First-principles data

When an oxygen vacancy (V_O) in the vicinity of the β-Ga2O3(-201)/amorphous SiO2 interface (6.1 Å into the β-Ga2O3 from interface 1, total charge +1, reaction: H in the O vacancy → the vacancy + H on a nearby anion) is calculated with r²SCAN + harmonic transition-state theory (remark: one path at one site in one model; only H's modes are counted; no tunnelling; not checked against measurements), the factor by which the forward reaction is faster with hydrogen than with deuterium at 125 °C is 1.7, the factor by which the forward reaction is faster with hydrogen than with deuterium at 400 °C is 1.5, the ratio of reverse rate constants for H and D, kr(H)/kr(D), at 125 °C is 4.0 and the ratio of reverse rate constants for H and D, kr(H)/kr(D), at 400 °C is 2.3. We ran r²SCAN+rVV10 on a surface Si atom (bonded to H and 3 Si; 1.4 Å below the adsorbate-free surface's top heavy atom) beside intact adsorbed MoOCl4 on Si(100)-(2×1):H with H–Si–Si–H dimers (coverage = 0.85/nm2) (remark: partly dissociated, with a bond stretched by over 18%; at best metastable, as a reacted form is lower; a bond of the surface opens) and found that its Si–H bond length is 1.50 Å, its shortest Si–Si bond length is 2.33 Å and its d_max(Si–Si) is 2.35 Å. We ran RPBE on rescaled r²SCAN geometries on the Ti-Cl pair (Ti on Mo's site and Cl on Mo's site) in Mo in Im-3m (108-site supercell) (remark: the same calculation in r2SCAN missed its lab check on indium's pairs in Cu and Ag) and found that its E_bind for the most energetically favourable geometry found (positive if bound) is 0.176 eV. When AlH(CH3) adsorbed on Al-terminated RuAl(100) precovered with 2.5 (EtCp) per nm² (1.61 nm² cell) is calculated with r²SCAN+rVV10//rev-vdW-DF2 (remark: the same calculation in rev-vdW-DF2 missed its lab check on clean surfaces; the layer rearranges into a higher form than its reference, and a lower one may exist; the search may have missed a lower arrangement of the layer), the formation energy referenced to solid aluminum and CH4 gas is 0.37 eV. When a gallium–gallium defect pair (Ga_Si–Ga_Si) in low quartz (SiO2) (most stable configuration of each charge state) is calculated with DD-r²SCAN (remark: not checked against measurements), the P_min (q = 0), lowest principal value of the elastic dipole tensor Pij (P > 0 for expansion) is -9.8 eV, the intermediate eigenvalue of the elastic dipole tensor in charge state 0 (positive for lattice expansion) is 10.2 eV and the highest principal component of the elastic dipole tensor, P_max (charge state 0, positive for expansion of the host) is 13.7 eV. When an O atom (bonded to 3 In and 1 Ga at 1.92 to 2.38 Å) in amorphous mixed oxide of indium, gallium and zinc in the atomic proportions 1:2:1 (melt-quench model no. 8, without defects) is calculated with r2SCAN (remark: such values missed their lab check; a learned potential made the glass), the ¹⁷O quadrupolar coupling constant C_Q is 1.55 MHz and the ηQ is 0.64. When a scandium–hydrogen defect pair (Sc_Si–H_i) in 4H-SiC in P6_3mc (at the k site of the Si sublattice, magnetization 1 μB (charge state -1) and 0 μB (charge state -2), metastable geometry in charge state -1) is calculated with r2SCAN (remark: one charge is never the lowest (negative U); such barriers missed their lab check, and real ones can be far lower), the classical electron capture barrier at charge -1 from the configuration coordinate diagram is 0.52 eV, the electron capture barrier from Marcus theory (initial charge state -1) is 0.91 eV and the Marcus hole-capture barrier, q = -2 is 0.24 eV. When N replacing one Si atom near the interface of the Si4O5N2/Si(001) stack after H addition (Si side of interface 1, d = 7.3 Å) is calculated with HISS (remark: one site in one model; not checked against measurements), the Eb(H) at constant q = +1 (vs. free H atom, Eb > 0 means bound) is 2.59 eV. When substitutionally Ta-doped MgZnO2 (Pmc21, 6.25% of Zn sites, 1.3×10²¹ cm⁻³) (ordered alloy, periodic array of neutral dopants, at the undoped r2SCAN lattice, site symmetry m) is calculated with r2SCAN (remark: not checked against measurements; another form is close in energy, and other methods may prefer it), the fractional change in lattice parameter a upon cell relaxation is 0.288 %, the fractional change in lattice parameter b upon cell relaxation is 0.137 %, the c-axis lattice strain upon cell relaxation is 2.028 %, the Δa/a per unit doping concentration is 6.18 Å3 and the calculated bandgap variation arising from impurity-induced lattice strain alone is -0.099 eV. When the gas-phase dissociation C2F5CH=CH2 → C2F5 + C2H3 (parent molecule: 3,3,4,4,4-pentafluoro-1-butene) is calculated with CCSD(T)//ωB97X-D3(BJ) (remark: not checked against measurements), the D_0 is 4.57 eV. When a Ga atom (neighbours O at 1.90, 1.91 and 1.93 Å; H at 1.54 Å; nearest metal Ga at 2.86 Å; 1.54 Å from the defect) at interstitial H (charge -1; as H on metal; nearest metals Ga at 1.5 Å, Ga at 3.0 Å, Ga at 3.0 Å, Ga at 3.2 Å and Ga at 3.3 Å) in amorphous indium-gallium oxide (1:5 In:Ga) is calculated with HSE06 ΔSCF on r²SCAN geometries (remark: not checked against measurements; a learned potential made the glass; usually not the lowest form at this charge; without the cell's charged background, about 0.2 eV higher per unit of positive charge), the Ga 2p core-level shift (CLS) from the mean Ga binding energy in the pristine film is -0.21 eV. We ran r²SCAN with half a core hole on an O atom (of a hydroxyl; neighbours Zn at 1.97 Å (which has 4 O), In at 2.12 Å (4 O), In at 2.49 Å (6 O); H at 0.975 Å; 0.97 Å from the defect) at interstitial H (charge +1; as a hydroxyl; nearest metals Zn at 2.4 Å, In at 2.6 Å, In at 2.9 Å, In at 3.1 Å and Ga at 3.2 Å) in low-density amorphous InGaZnO4 (5.24 g/cm³) (remark: such values missed their lab check; a learned potential made the glass) and found that its O K-edge absorption onset shift relative to the same atom without the defect is 2.70 eV and its O K-edge absorption centroid shift relative to the same atom without the defect is 1.28 eV.